Calculated properties

Crystal, Space group, Theory, Largest atomic moment [μB], Magnetisation [T], Lead of parallel spins over the best other order [meV per magnetic atom]
lindbergite (MnC2O4·2H2O), -, r²SCAN+U+rVV10, 4.28, 0.00, -4
Na2Ni3O6, "C2/m, No. 12", r²SCAN+U, 1.66, 0.00, -5